First-principles data

the gas-phase dissociative ionization e⁻ + Zr(CH2tBu)Cl3 → Zr(CH2tBu)Cl2⁺ (rearranged) + Cl + 2 e⁻ | r2SCAN-D4//ωB97X-D3(BJ) (remark: not checked against measurements) | 0 K thermochemical threshold energy 11.35 eV
amorphous ternary oxide containing indium and gallium in a mole ratio of 3 to 1, Ga atom (with a share of the trapped electrons; neighbours O at 1.86, 1.88 and 1.94 Å; nearest metal In at 2.66 Å; 1.47 Å from the defect) at an O vacancy (charge 0; the missing O was bonded to 3 In and 1 Ga; nearest metals Ga at 1.5 Å, In at 1.8 Å, In at 2.4 Å, In at 3.3 Å and Ga at 3.3 Å) | r2SCAN meta-GGA (remark: such values missed their lab check; a learned potential made the glass) | ⁷¹Ga QCC (C_Q) -17.1 MHz | electric field gradient asymmetry parameter 0.84
tetragonal (P42/nmc) HfO2 with Al on 12.5% of the cation sites and F on 6.25% of the anion sites, stress-free, one quasi-random Hf28Al4O60F4 cell | r2SCAN+rVV10 (remark: not checked against measurements; the tetragonal cell is distorted, and is tetragonal only on average) | calculated bandgap (counting any defect levels) 4.9 eV
an O vacancy in amorphous In-Zn oxide (In:Zn = 5:1), mean over sites | HSE06 hybrid DFT (remark: a learned potential made the glass; not checked against measurements; the RPA puts such levels lower in energy; leaves out sites that trap nothing, so probably too deep for the whole film; some of its traps are shallow in r2SCAN, and may ionise in a larger cell) | (2+/0) CTL below the CBM -0.55 eV | position of the +2/0 charge-state transition below the conduction band bottom, once each charge state has taken any downhill hop -0.83 eV | thermodynamic +2/0 transition level measured down from the CBM, both charges on a single site -0.33 eV
ZrO₂:Cr (6.25 cat%) in the monoclinic P21/c phase with compensating V_O on 1.56% of sites, stress-free, one quasi-random Zr30Cr2O63 cell | r2SCAN+rVV10 | average low-frequency dielectric constant at constant strain 19.3 | lowest principal static dielectric constant at constant strain 16.2 | median principal value of the static relative permittivity tensor, constant strain 20.0 | largest principal static dielectric constant at fixed strain 21.8
bare amorphous InGaZnO4, C atom (bonded to 3 H and O) of intact adsorbed MeOH, coverage 0.86 per nm² | HSE06 ΔSCF on r2SCAN+rVV10 geometries (remark: not checked against measurements; one small patch, and a learned potential made the glass) | shift in carbon 1s binding energy from that of C bonded to 3 H and O in methanol vapor 0.27 eV
gaseous B(vinyl)3, name: trivinylborane | ωB97X-D3(BJ) | charge on the B atom from Hirshfeld population analysis (HPA) 0.16 e | Hirshfeld charge on each vinyl ligand -0.05 e
polar orthorhombic (Pca21) Hf₀.₅Zr₀.₅O₂ with Ce on 12.5% of the cation sites, (111) film at -2% biaxial strain, one quasi-random Hf14Zr14Ce4O64 cell, single domain, axis 1 the long one and 3 along the polarization as counted from fluorite | r2SCAN meta-GGA (remark: not checked against measurements) | elastic modulus C11 382 GPa | elastic modulus C22 402 GPa | elastic modulus C33 396 GPa | elastic modulus C23 146 GPa | elastic modulus C13 134 GPa | elastic modulus C12 161 GPa
superlattice of alternating (111) layers of rock-salt MgO and CaO, 1 and 1 cation planes in turn, stress-free, space group R-3m | r2SCAN+rVV10 (remark: not checked against measurements) | average length of the bonds to magnesium 2.174 Å | min. Mg bond length 2.174 Å | ECN of Mg 6 | maximum deviation of magnesium from its ideal crystallographic position 0.00 Å | average length of the bonds to calcium 2.324 Å | min. Ca bond length 2.324 Å
bare Cu(111), bis(cyclopentadienyl)cobalt adsorbed on a full inhibitor layer of acetic acid (bound by AcOH → C2H3O2* + ½ H2; 6.7 per nm²), 1.48 nm² cell | optB88-vdW//r2SCAN+rVV10 (remark: not checked against measurements) | adsorption energy for molecular (undissociated) adsorption, negative if favorable -0.62 eV
TiPdSi (space group Pnma), r2SCAN structure, axes b < a < c | HSE06 + Boltzmann transport with a constant mean free path (remark: the same calculation in r2SCAN missed its lab check; a component's sign depends on the scattering that is assumed) | ordinary low-field Hall coefficient RH for B ∥ a at 295 K (negative for electrons) 43.9 ×10⁻¹⁰ m³/C | ordinary Hall coefficient for B ∥ b and ωcτ ≪ 1 at 295 K (RH < 0 for electrons) 134 ×10⁻¹⁰ m³/C | initial slope dρ_H/dB of the ordinary Hall resistivity at 295 K for B ∥ c (negative if electron-like) 40.8 ×10⁻¹⁰ m³/C | direction-averaged initial slope dρ_H/dB of the ordinary Hall resistivity at 295 K (negative if electron-like) 73.0 ×10⁻¹⁰ m³/C
lone W atom on a free-standing graphene membrane with a 21.8° tilt grain boundary consisting of pentagons and heptagons, where it lands | r2SCAN+rVV10 (remark: the spin state depends on the k-mesh) | local magnetic moment on the W atom from Hirshfeld partitioning 4.11 μ_B | total spin magnetic moment 4.13 μ_B
monoclinic zirconium(IV) oxide, O-site C complexed with Zr-site Si, charge +2, on the O site with 3 Zr at 2.05 to 2.16 Å, atom: Zr with 6 O at 2.04 to 2.29 Å and 1 C at 2.44 Å, 2.2 Å from the defect | r2SCAN meta-GGA | ground-state partial charge on zirconium from Bader analysis 2.55 e | change in Zr Bader charge relative to the perfect crystal -0.11 e
gas-phase reaction GeCl(OH)3 → GeCl(OH)2 + OH | PBE0-D3(BJ) | reactant Ge-O distance to the leaving group 1.742 Å | total WMBO to the leaving ligand 0.82 | k_rel (relaxed force constant) of the bond undergoing dissociation 433 N/m | Q_Bader(L), L = leaving ligand, reactant geometry -0.60 e | unrelaxed electronic dissociation energy 432 kJ mol⁻¹
free pair of neutral iron and osmium atoms, lowest electronic state found, relative to the separate atoms | scalar-relativistic r2SCAN (remark: not checked against measurements; lacks spin-orbit coupling, which matters here) | interaction energy at a separation of 1.6 Å 2.288 eV | interaction energy at a separation of 1.8 Å -1.185 eV | interaction energy at a separation of 2 Å -2.657 eV
amorphous In-Ga-Zn-O (In:Ga:Zn = 2:2:1), In atom (with a share of the trapped electrons; neighbours O at 2.15, 2.17 and 2.36 Å; nearest metal Ga at 2.69 Å; 3.96 Å from the defect) at interstitial H (charge -1; as a hydroxyl; nearest metals Zn at 2.5 Å, Ga at 2.5 Å, In at 2.7 Å, Ga at 2.8 Å and Ga at 2.8 Å) | r2SCAN ΔSCF (remark: not checked against measurements; a learned potential made the glass; metals trap two of the electrons, and in HSE06 such forms are almost never as stable as charge +1; without the cell's charged background, about 0.2 eV higher per unit of positive charge) | ΔEB(In 3d) with respect to the pristine-film In average 0.00 eV
H-terminated Si(100)-(2×1) (one H per dimer atom) vs. a-SiO₂ (4.1 OH/nm²), initial uptake of tricarbonyl(trimethylenemethane)ruthenium after the inhibitor trimethoxy(propyl)silane (100 Pa; a layer with a one-molecule gap in each cell wherever it stays), precursor at 10 Pa | transition-state theory on rev-vdW-DF2//r2SCAN+rVV10 (no better than guessing on published processes) (remark: this method missed its lab check on sticking probabilities; first steps on ideal surfaces, not a film's selectivity; one patch of a glass that a learned potential made; the reference surface relaxed to a lower form; the slab has a lower form; this approach missed its lab check on selectivity; uptake on H-terminated Si is rough) | common logarithm of the H-terminated Si to SiO₂ uptake-rate ratio at T = 150 °C -8.9
alpha-quartz silicon(IV) oxide, Si-site B, net spin 1 μB at charge 0 and 0 μB at charge -1 | r2SCAN meta-GGA | offset ΔQ of the potential energy curve minima for charge states 0 and -1 4.25 amu^½ Å | maximum atomic displacement between charge states 0 and -1 0.62 Å
the gas-phase dissociation GaCl3(py) → GaCl2(py) + Cl, py: pyridine | r2SCAN-D4//ωB97X-D3(BJ) (remark: not checked against measurements) | BDE at 0 K 4.42 eV
the reaction Al(CH3CH(CH2)CH3)2(iPr-amd)* → Al(CH3CH(CH2)CH3)(iPr-amd)* + CH3CH(CH2)CH3* on Al/Co-terminated CoAl(110), iPr-amd: N,N'-diisopropylacetamidinate | optB88-vdW//rev-vdW-DF2 (remark: this method puts whole depositions too far uphill) | surface reaction energy ΔE, each adsorbate in its own cell -1.06 eV
gaseous Si(nPr)(OMe)3 | PBE0-D3(BJ) | d_Si-C (central atom-ligand bond) 1.853 Å | shortest Si-O bond in the coordination sphere of the central atom 1.631 Å | maximum Si-O distance between the central atom and its ligands 1.642 Å | IAO partial charge of the central Si atom 1.69 e | Bader charge of the central Si atom 3.17 e
disordered RuO2 layer on Ru(0001), with 3.8 OH per nm² (a model of ruthenium's native oxide) versus amorphous SiO2 with 4.1 OH per nm², initial uptake of tricarbonyl(trimethylenemethane)ruthenium after the inhibitor butanethiol (100 Pa; a layer with a one-molecule gap in each cell wherever it stays), precursor at 10 Pa | transition-state theory on optB88-vdW//r2SCAN+rVV10 (no better than guessing on published processes) (remark: r2SCAN+rVV10 missed its lab check on sticking probabilities; first steps on ideal surfaces, not a film's selectivity; one patch of a glass that a learned potential made; the limits are for a further step that takes 1 s or no time; the reference surface relaxed to a lower form; the slab has a lower form; this approach missed its lab check on selectivity; uptake on oxidised Ru is rough) | lower limit of log10 of the uptake rate on oxidized Ru over that on SiO₂ at 250 °C -12.4 | lower limit of log10 of the uptake rate on oxidized Ru over that on SiO₂ at 350 °C -10.4 | upper limit of lg(R_Ru,ox/R_SiO₂) at T = 250 °C -10.2 | upper limit of lg(R_Ru,ox/R_SiO₂) at T = 350 °C -6.4
gaseous C2HCl3, name: trichloroethylene | r2SCAN-D4//ωB97X-D3(BJ) (remark: not checked against measurements) | vertical detachment energy of the anion 2.89 eV
amorphous In-Ga-Zn-O (In:Ga:Zn = 1:1:2), Zn atom (bonded to 4 O; 3.13 Å from the defect) at an O vacancy (charge +2; the missing O was bonded to 1 In, 1 Ga and 2 Zn; nearest metals Zn at 1.7 Å, In at 2.3 Å, Ga at 2.5 Å, Zn at 3.1 Å and Zn at 3.3 Å) | r2SCAN meta-GGA (remark: not checked against measurements; a learned potential made the glass; includes a lasting rearrangement of the glass; without the cell's charged background, about 0.2 eV higher per unit of positive charge; with the core hole its sign may differ) | Zn 1s binding energy shift without final-state effects, relative to the Zn average in the defect-free film 0.45 eV | Zn 1s binding energy shift without final-state effects, relative to the same atom in the absence of the defect 0.26 eV
Ru monomer on W(110) with a quarter of the first-layer atoms replaced by Ag | r2SCAN+rVV10 (remark: not checked against measurements; the added element's arrangement is assumed) | Ea for hopping along the fast-diffusion direction 2.115 eV | energy barrier for the exchange mechanism with a surface atom 1.557 eV
an O vacancy holding two H in amorphous In-Ga-Zn oxide (In:Ga:Zn = 1:3:6), mean over sites | DD-PBE0 + transition-state theory with r2SCAN prefactors (remark: a learned potential made the glass; not checked against measurements) | log10 of the lowest-barrier hop rate per second, two H on metals → one H on metal + hydroxyl, charge 0, 100 °C -2.4 | log10 of the lowest-barrier hop rate per second, two H on metals → one H on metal + hydroxyl, charge 0, 250 °C 2.0 | log10 of the lowest-barrier hop rate per second, two H on metals → one H on metal + hydroxyl, charge 0, 400 °C 4.5
SiO₂ over Si₃N₄, Si atom (bonded to 1 O at 1.57 Å and 3 N at 1.67 to 1.89 Å; 2.5 Å from the defect's centre; 0.4 Å into the amorphous Si3N4 from the interface) at an O vacancy (charge +2; 1.4 Å into the amorphous SiO2 from the interface) in a stack | PBEsol ΔSCF on HSE06 geometries (remark: atoms' shifts narrowly missed their lab check; one small model of the interface; the frozen core made Si's shifts 12% too large in test molecules) | Si 2p binding energy shift relative to the average inside the defect-free amorphous Si₃N₄ 1.80 eV | initial-state contribution to the Si 2p core-level shift relative to the mean line position inside defect-free amorphous Si₃N₄ 1.55 eV | Si 2p final-state shift, referenced to the mean peak position in the interior of the pristine amorphous Si₃N₄ 0.25 eV
Si(100)-(2×1):Cl surface (one Cl per dimer atom) after substitution of F for Cl at 5.1 sites/nm², recoil ejection of SiF from the surface, kick along the outward normal to the group SiF as a whole, which has 3 Si-Si bonds to the surface and whose Si lies 1.93 Å below the highest atom, 1.18 nm² cell at 0 K | r2SCAN meta-GGA (remark: on a coarse k-mesh that may miss the band edges) | calculated initial band gap of the slab (before the kick) 1.47 eV
lutetium-doped zinc blende GaN, 33.3 at.% on the cation sublattice, stress-free, one quasi-random Ga32Lu16N48 cell | HSE06 on r2SCAN+rVV10 geometries (remark: not checked against measurements) | valence band edge relative to the wurtzite VBM, with levels aligned at the anions -0.09 eV | conduction-band offset relative to the wurtzite phase, aligned at the anions -0.12 eV
bare Mo(110) surface, ordered monolayer of the thiol C6H6S (R-SH → RS* + ½ H2, R = phenyl), 4.09 molecules per nm², 2 per cell | rev-vdW-DF2 (remark: this kind of calculation missed its lab check; such changes were mostly too negative) | work function shift ΔΦ on coating -1.73 eV
c-diindium trioxide, missing In atom complexed with the H interstitial, charge -1, spin 1/2, on the In site with 6 O at a mean 2.19 Å, about C1 symmetry, nucleus: In with 6 O at 2.09 to 2.21 Å, 2.18 Å from the atom with the most spin | DD-PBE0 on HSE06 geometries (remark: this charge is never the stable one; the isotropic part lacks core polarization) | A_iso(¹¹⁵In) -102 MHz | axial hyperfine parameter b for indium-115 (with A∥ = a + 2b) -2.99 MHz
gas-phase reaction InCl2(acac) → InCl2 + acac, acac: acetylacetonato | a collision-limit estimate on ωB97M(2)//PBE0-D3(BJ) (remark: not checked against measurements) | maximum possible log10 k∞ at 200 °C, k∞ in s⁻¹ -20.4 | maximum possible log10 k∞ at 300 °C, k∞ in s⁻¹ -13.2 | maximum possible log10 k∞ at 400 °C, k∞ in s⁻¹ -8.2